Computed values

## amorphous InGaZnO4 of low density (4.75 g/cm³), Ga atom (bonded to 4 O; 2.95 Å from the defect) at interstitial H (charge -1; as a hydroxyl; nearest metals Zn at 2.6 Å, In at 2.7 Å, Ga at 2.7 Å, Zn at 2.8 Å and Ga at 2.9 Å)
r2SCAN results
remark: not checked against measurements; a learned potential made the glass; metals trap two of the electrons, and in HSE06 such forms are almost never as stable as charge +1; includes a lasting rearrangement of the glass; without the cell's charged background, about 0.2 eV higher per unit of positive charge; with the core hole its sign may differ
initial-state Ga 1s binding-energy shift (relative to its element's mean in the defect-free film): -0.10 eV
initial-state Ga 1s binding-energy shift (relative to the same atom without the defect): -0.20 eV